Crystal, Space group, System, Functional, "Ead (intact CH₄, r2SCAN) [eV]"
ThSi2, I41/amd, (001) surface, DFT (r2SCAN), -0.07
LiAlO₂ (lithium aluminum oxide), No. 92, (100) surface, DFT (r2SCAN), -0.20
YbNiSn intermetallic, No. 62, (101) surface, DFT (r2SCAN), -0.25
BaAc₂O₄ (barium actinium oxide), No. 63, (130) surface, DFT (r2SCAN), -0.14
Y₂PaRu intermetallic, No. 62, (031) surface, DFT (r2SCAN), -0.18
YNiIn2, Cmcm, (135) surface, DFT (r2SCAN), -0.29
Sc5Ni3, Pnma, (101) surface, DFT (r2SCAN), -0.21
Mo₁₆Ru₁₉Ir₁₈Zn₂₇ intermetallic, No. 38, (100) surface, DFT (r2SCAN), -0.06
Sc5Ge3, P63/mcm, (0001) surface, DFT (r2SCAN), -0.36
byströmite (MgSb₂O₆), -, (110) surface, DFT (r2SCAN), -0.31
LaIrGa intermetallic, No. 62, (101) surface, DFT (r2SCAN), -0.18
Co₄Ni₄IrCu₃ intermetallic, No. 164, (0001) surface, DFT (r2SCAN), -0.09
Ba₅P₃ (barium phosphide), No. 62, (001) surface, DFT (r2SCAN), -0.13
Zn₂Ti₃O₈ (zinc titanium oxide), No. 212, (110) surface, DFT (r2SCAN), -0.26
PrRhGe₂ (praseodymium rhodium germanide), No. 63, (131) surface, DFT (r2SCAN), -0.23
CeCu₄Ag intermetallic, No. 216, (111) surface, DFT (r2SCAN), -0.23
Ru₂GaAs (ruthenium gallium arsenide), No. 4, (100) surface, DFT (r2SCAN), -0.24
TcGaAl intermetallic, No. 153, (0001) surface, DFT (r2SCAN), -0.17
ThPtIn intermetallic, No. 189, (11-21) surface, DFT (r2SCAN), -0.24
ThCu₄Ag intermetallic, No. 216, (111) surface, DFT (r2SCAN), -0.12
(100)-oriented orthorhombic inverse perovskite Ca₃GeO surface, No. 62, -, DFT (r2SCAN), -0.13
Cr₃Ta₉S₁₆ (chromium tantalum sulfide), No. 164, (0001) surface, DFT (r2SCAN), -0.49
(131)-oriented Hf₃Ti₃C₅O surface, No. 8, -, DFT (r2SCAN), -0.15
Pd₁₇Se₁₄ (palladium selenide), No. 65, (100) surface, DFT (r2SCAN), -0.12
(10-2)-oriented Li₉MgIrPd₇In₆ surface, No. 3, -, DFT (r2SCAN), -0.11
ThNiIrGa2, P4/nmm, (112) surface, DFT (r2SCAN), -0.26
(100)-oriented Si₇C surface, No. 215, -, DFT (r2SCAN), -0.06
DyMgCu₄ intermetallic, No. 216, (311) surface, DFT (r2SCAN), -0.20
(110)-oriented CaHf₃₁C₁₆N₁₆ surface, No. 8, -, DFT (r2SCAN), -0.15
Ca2VWO6, P21/c, (010) surface, DFT (r2SCAN), -0.22
YPdIn2, Cmcm, (010) surface, DFT (r2SCAN), -0.27
(001)-oriented Li₃IrPd₄Cd₄In₄ surface, No. 123, -, DFT (r2SCAN), -0.11